First-principles data

Q: What does rev-vdW-DF2 give for one Cr atom adsorbed on the Ta-terminated side of a clean θ-TaN(0001) slab (remark: the same calculation in r2SCAN+rVV10 missed its lab check on metal adatoms)?
A: The adsorption energy referenced to the isolated gas-phase atom (negative if bound) is -3.440 eV.

Task: estimate the DFT-PBEsol result for S substituting for Co at the Σ9 (221)[1-10] symmetric tilt grain boundary in fluorite CoSi2 (one solute atom per 1.27 nm²) (remark: not checked against measurements).
Answer: minimum segregation energy over all sites, relative to a substitutional site in bulk CoSi₂ (negative if bound) -0.03 eV

Q: What does DFT-r2SCAN give for B at the Σ9 symmetric tilt GB in bcc Mo with boundary plane (221) and tilt axis [11̄0] (interstitial solute, areal density 1.12 nm⁻²)?
A: The minimum B-Mo distance is 2.21 Å, the Q_Bader of solute B is -0.91 e and the extra boundary-normal displacement of the grains compared with the clean boundary (positive = expansion) is 0.06 Å.

Task: estimate the transition-state theory on r2SCAN+rVV10 result for the reaction Si2H5* + H* → SiH2* + SiH4(g) (elimination from an adsorbed fragment; the group's SiH3 leaves with the other site's H, and its Si atom bonds to that site) at the two atoms of one dimer (Ge-Si2H5 and Ge-H) on otherwise hydrogen-terminated Si(001) 2x1 surface (slab model with a 2.36 nm² lateral cell) (remark: not checked against measurements; a lower path may exist).
Answer: lg(k/s⁻¹) at 400 °C -2.1, lg(k/s⁻¹) at 600 °C 1.9, lg(k/s⁻¹) at 800 °C 4.4 and lg(k/s⁻¹) at 1000 °C 6.1